Task: estimate the HSE06 ΔSCF on r2SCAN+rVV10 geometries result for a surface Zn atom (bonded to 3 O, and to Cl of the adsorbate; 1.5 Å below the adsorbate-free surface's top heavy atom; one of 2 alike) beside reacted SiMe3Cl (split into C3H9Si (on O) and Cl (on Zn)) on clean amorphous InGaZnO4 (coverage 0.86 per nm²) (remark: its lab check passed, but had no case like this; one small patch, and a learned potential made the glass; other products may be lower).
Answer: core-level Zn 2p3/2 binding-energy shift (relative to the substrate's own line) 0.30 eV

Task: estimate the PBEsol ΔSCF on r2SCAN+rVV10 geometries result for a surface Zn atom (bonded to 3 O, and to F of the adsorbate; 1.2 Å below the adsorbate-free surface's top heavy atom) beside reacted HF (split into F (on Zn) and H (on O)) on hydroxylated wz-ZnO(0001) (5.6 μ-OH nm⁻²) (coverage 0.92 per nm²) (remark: its lab check passed, but had no case like this; the slab has an unscreened polarization field; the slab's own field lowers the top's lines by roughly 0.2 eV against the substrate's; other products may be lower).
Answer: core-level Zn 2p3/2 binding-energy shift (relative to the substrate's own line) 0.15 eV